| Formula | Symmetry | Method | Bulk elastic modulus [GPa] | expt. |
|---|---|---|---|---|
| Er5Zr3N8 | R-3m | r²SCAN | 215 | - |
| MgGaAlTe4 | I-4 | r²SCAN | 30 | - |
| Ba2As2O7 | P-1 | r²SCAN | 45 | - |
| kaolinite (Al2Si2O5(OH)4) | - | r2SCAN+D4 | 69 | bulk modulus = 47.9 GPa (kaolinite) |
| Cu2Al2Se3S | C2 | r²SCAN | 76 | - |
| BaIn | Cmcm | r2SCAN+rVV10 | 23 | - |
| Sm2Mo2C3 | C2/m | r²SCAN | 159 | - |
| CuNi3O6 | R3 | r²SCAN | 226 | - |